Within DD-r2SCANH, a Bi-for-Se substitution (site 1 of 2) in AlGaMgSe$_{2}$Te$_{2}$ in P1, no. 1 (site fraction 1/10) is found to have a calculated maximum gap around the Fermi energy of 1.637 eV, a calculated energy gap between occupied and unoccupied states of 1.637 eV, a net spin magnetization integrated over the cell of 1 μB and a maximum site-projected spin moment of 0.324 μB.
Ti$_{2}$KCsO$_{12}$I$_{2}$ in C2, no. 5 was studied in HSE, where its calculated energy gap equals 3.69 eV.
The (100) facet of Au-Ag-Zn compound Au$_{6}$Ag$_{2}$Zn$_{3}$ in C2/m, no. 12 (thickness t = 9.2 Å) was studied in r2SCAN+SOC (remark: doubtful), where its DOS within ~0.2 eV of E$_{F}$ equals 0.330 states/eV per atom.
Within WC, Ti2Ta2Co in I4/mmm (remark: doubtful: the average over energy may be far from the value at the Fermi level itself, and can even change the other way) is found to have a DOS within ~0.4 eV of E$_{F}$ of 1.139 states/eV per atom.
Within r²SCAN, a neutral Ge vacancy (site 1 of 2) in ZrGe$_{5}$N$_{8}$ in I$\bar{4}$, no. 82 (28-atom simulation cell, with respect to the elemental phases) is found to have a ΔE$_{f}$ of 7.68 eV.
A (10$\bar{1}$1) slab of Ta-Mo compound Ta$_{6}$Mo (~8 Å thick ({653} of the parent cubic lattice), outermost Ta replaced by V) was studied in GGA-PBEsol, where its mean nearest-neighbour distance equals 2.659 Å, its distance between the outermost atomic planes equals 7.083 Å and its distance from a substituted site to the nearest host atom in the film equals 2.495 Å.
Within r2SCAN+SOC, zirconium niobium tungsten nitride (ZrNbW$_{2}$N$_{4}$) in P$\bar{6}$m2, no. 187 (remark: doubtful: it includes the strain energy of another functional's geometry) is found to have a formation energy from the elements of -0.79 eV atom⁻¹.
A (0001) slab of Ni-Ag-In compound Ni$_{2}$AgIn$_{2}$ (slab thickness of about 10 Å, surface indexed in the ordered cell) was studied in HSEsol+SOC, where its work function φ equals 4.25 eV.
The (101) facet of Ag-Sn compound Ag$_{4}$Sn in I4/m, no. 87 (thickness t = 7.1 Å) was studied in r2SCAN+D3(BJ)+SOC, where its DOS within ~0.2 eV of E$_{F}$ equals 0.371 states/eV per atom.
Sb substituting for Ge in Pt7AlGe2 in I4/mmm (1 in 6) was studied in r²SCAN, where its substitution energy E$_{sub}$ equals 0.44 eV.
Within TM, the (100) surface of BiPO4 in Cmcm (3.5 Å film) is found to have an ionization potential of 7.23 eV.
Within GGA-PBEsol, the (11$\bar{2}$0) facet of InBi (indium bismuthide) in P$\bar{6}$m2, no. 187 (thickness t = 8.6 Å) is found to have a calculated energy gap of 0.00 eV.
Zn$_{2}$HgSeTe$_{2}$ in Cm, no. 8 was studied in BEEF-vdW, where its formation energy from the elements equals -0.36 eV atom⁻¹.
Within TM, a Pb-for-Pt substitution (site 2 of 2) in Pt-Cu-Al compound Pt$_{3}$CuAl$_{8}$ in C2/m, no. 12 (site fraction 1/9) (remark: doubtful: it includes the strain energy of another functional's geometry) is found to have a substitution energy E$_{sub}$ of 3.17 eV.
Zn substituting for Mg in Mg2Pt9Ag in P4/mmm (1 in 4) was studied in HSE, where its substitution energy E$_{sub}$ equals 0.99 eV.
Within r2SCAN+SOC, a Si-for-Al substitution in L21 AlPd$_{2}$Sc (site fraction 1/8) is found to have a DOS within ~0.4 eV of E$_{F}$ of 0.466 states/eV per atom.
A Si-for-As substitution in InTa$_{4}$C$_{2}$As in P$\bar{6}$m2, no. 187 (site fraction 1/4) was studied in PET-OMAD-S (machine-learned potential), where its substitution energy E$_{sub}$ equals 0.28 eV.
Within SCAN+rVV10, the SbAlTe$_{3}$ (100) surface in P$\bar{1}$, no. 2 (thickness t = 8.1 Å) is found to have an ionization potential of 5.47 eV.
Pb$_{3}$SeTe$_{2}$ in C2/c, no. 15 was studied in r²SCAN, where its smallest interatomic separation equals 3.107 Å.
Within r2SCAN+SOC, the Ti-Ru-Ir-Al compound Ti$_{4}$RuIr$_{7}$Al$_{4}$ in I4$_{1}$/amd, no. 141 (pair in the far arrangement) is found to have a DOS within ~0.4 eV of E$_{F}$ of 0.290 states/eV per atom.
Neutral Mg on the Co site (site 4 of 4) in Mg-Hf-Co compound Mg$_{3}$HfCo$_{8}$ in P3m1, no. 156 (36-atom simulation cell, with respect to the elemental phases) was studied in GGA-PBEsol, where its ΔE$_{f}$ equals 1.24 eV.
A Ga-for-Sn substitution in Ca$_{2}$SnO$_{4}$ (calcium orthostannate) in Imma, no. 74 (site fraction 1/4) was studied in r²SCAN (remark: doubtful: the moment doesn't fit the electron count, so bands are partly filled on this k-mesh), where its net spin magnetization integrated over the cell equals 0.899 μB and its maximum site-projected spin moment equals 0.155 μB.
Within DFT-LDA, the (100) facet of cesium nickel chloride (Cs$_{2}$NiCl$_{5}$) in I4mm, no. 107 (thickness t = 18.0 Å) is found to have a maximum site-projected spin moment of 0.659 μB.
Within r2SCAN+rVV10, the (10$\bar{1}$0) facet of La-Ir-Ni-Sn compound La$_{3}$IrNi$_{2}$Sn$_{3}$ in P$\bar{6}$2m, no. 189 (thickness t = 6.4 Å) is found to have a work function φ of 2.66 eV.